DFT results

At the LAK on r2SCAN geometries level, an In atom (neighbours O at 2.06, 2.12, 2.13, 2.24, 2.27 and 2.60 Å; nearest metal Ga at 3.11 Å; 4.0 Å from the defect) at an O vacancy holding one H (charge 0; as H on metal; the missing O was bonded to 2 Ga and 1 Zn; nearest metals Ga at 1.8 Å, Ga at 2.0 Å, Zn at 2.3 Å, In at 3.4 Å and In at 3.9 Å) in amorphous InGaZnO4 with a low mass density of 5.24 g cm⁻³ (remark: not checked against measurements; a learned potential made the glass; it may ionize in a larger cell; the isotropic part lacks core polarization; this form is never the stable one in HSE06) shows an isotropic ¹¹⁵In hyperfine coupling of 59.4 MHz, a principal ¹¹⁵In hyperfine value (smallest in size) of 58.5 MHz, a principal ¹¹⁵In hyperfine value (middle in size) of 58.8 MHz and a principal ¹¹⁵In hyperfine value (largest in size) of 61.0 MHz.